Mg$_2$SnZnO$_4$ (Pmm2, no. 25) / r2SCAN+rVV10 (remark: without LO-TO splitting) / highest-frequency Γ mode without LO–TO splitting 563 1/cm
LiSrRhF$_6$ (P312, no. 149) / HISS (remark: doubtful) / reciprocal of the direction-averaged inverse hole effective mass 6.244 m₀
Ga$_2$AlP$_2$Sb (I$\bar{4}$m2, no. 119), at 1.5 GPa / SCAN / calculated min. direct gap 0.773 eV
Al$_7$P$_6$Sb (R3m, no. 160) / r2SCAN meta-GGA / volume per atom 21.7 Å³/atom
monoclinic Cd2MgAsClI2 (Pm) / BEEF-vdW (remark: without LO-TO splitting) / highest-frequency Γ mode without LO–TO splitting 286 1/cm
BeCu$_2$SiTe$_4$ (I$\bar{4}$, no. 82) / PET-OMat-S (machine-learned potential) / bulk modulus 54 GPa
YHfIr2Al (I-4m2), on the lattice of YTiIr2Al / HSEsol / DOS near E$_F$ (about ±0.2 eV) 0.529 states/eV per atom
BiInSb$_2$S$_6$ (Cm, no. 8), at 4 GPa / RS-DDH+SOC / calculated electronic band gap 0.78 eV